formula & space group & case & method & result \\
\hline
ZnPt$_2$Pd$_3$Se & Pmm2 & wavelength: 633, thickness: 10 & DFT (PBEsol) & b* value 4; C* (CIE L*C*h) 5; solar absorptance of a flat surface 33 %; luminous transmittance in daylight (10 nm film) 21 %; width of the spectral range with hyperbolic behavior 0.00 eV; reflectance contrast between polarisations at 633 nm 3 points \\
Sr2ThS3 & P-3m1 & wavelength: 633, thickness: 200 & DFT (PBEsol) & b* value -7; C* (CIE L*C*h) 13; solar absorptance of a flat surface 60 %; luminous transmittance in daylight (200 nm film) 6 %; width of the spectral range with hyperbolic behavior 0.40 eV; reflectance contrast between polarisations at 633 nm 21 points \\
In$_3$Hf$_2$CCl$_2$ & P$\bar{3}$m1 & wavelength: 633, thickness: 10 & r2SCAN+rVV10 & b* value 3; C* (CIE L*C*h) 3; solar absorptance of a flat surface 27 %; luminous transmittance in daylight (10 nm film) 45 %; width of the spectral range with hyperbolic behavior 1.46 eV; reflectance contrast between polarisations at 633 nm 52 points \\
Au$_2$Ag & I4/mmm & wavelength: 633, thickness: 10 & DFT (r2SCAN) & b* value 37; C* (CIE L*C*h) 37; solar absorptance of a flat surface 18 %; luminous transmittance in daylight (10 nm film) 64 %; width of the spectral range with hyperbolic behavior 0.00 eV; reflectance contrast between polarisations at 633 nm 6 points \\
Sr2Mg7P & P-3 & wavelength: 850, thickness: 10 & DFT (r2SCAN) & b* value 2; C* (CIE L*C*h) 3; solar absorptance of a flat surface 20 %; luminous transmittance in daylight (10 nm film) 26 %; width of the spectral range with hyperbolic behavior 0.34 eV; reflectance contrast between polarisations at 850 nm 16 points \\
BaCaNi4P4 & P4/mmm & wavelength: 800, thickness: 10 & DFT (PBEsol) & b* value 9; C* (CIE L*C*h) 14; solar absorptance of a flat surface 44 %; luminous transmittance in daylight (10 nm film) 39 %; width of the spectral range with hyperbolic behavior 0.00 eV; reflectance contrast between polarisations at 800 nm 24 points \\
NaCaHg & Pnma & wavelength: 350, thickness: 10 & DFT (PBEsol) & b* value 1; C* (CIE L*C*h) 1; solar absorptance of a flat surface 26 %; luminous transmittance in daylight (10 nm film) 46 %; width of the spectral range with hyperbolic behavior 0.00 eV; reflectance contrast between polarisations at 350 nm 7 points \\
Y3AsS2 & P-3m1 & wavelength: 633, thickness: 200 & DFT (PBEsol) & b* value -6; C* (CIE L*C*h) 6; solar absorptance of a flat surface 46 %; luminous transmittance in daylight (200 nm film) 1 %; width of the spectral range with hyperbolic behavior 0.00 eV; reflectance contrast between polarisations at 633 nm 5 points \\